Simulation summary

MACE-MPA-0 (machine-learned potential) run on zinc-blende SnC in F-43m finished: mixing energy relative to Sn and C in the Fd-3m structure = 733.1 meV per atom